Computed values

Q: What does DFT (LDA) give for a (110)-oriented surface of Ti2Ag3 (P4/nmm) (9.4 Å slab)?
A: The work function Φ is 4.7 eV.

Task: estimate the hybrid DFT (HSE06) result for a (10-10)-oriented surface of MgPdGa (P-62m) (8.5 Å slab).
Answer: work function Φ 4.2 eV

Q: What does DFT (PBEsol) give for a (110)-oriented surface of HfIrSn (F-43m) (6.7 Å slab)?
A: The work function Φ is 4.2 eV.

Task: estimate the MS-B86bl result for a Bi-on-S substitution in a sheet of Hf2TiS2Se4 (on 1 of 6 sublattice sites).
Answer: work function Φ 5.2 eV